Calculated properties

hexagonal TaNb₂CN₂ in P6̄m2, #187 by PBEsol → a-axis length 2.962 Å, unit cell dimension c 8.559 Å, ρ 10.39 g/cm³, average distance from each atom to its closest neighbor 2.211 Å